Formula & Symmetry & System & Method & Remark & Impurity formation energy of Au with μ_Au = E_bulk(Au) [eV] \\
\hline
cubic CoSi₂ & No. 225 & Au interstitial (Auᵢ) & DFT (r2SCAN) & not checked against measurements; a lower, disordered structure isn't counted; it pushes an atom of Co off its site & 1.47 \\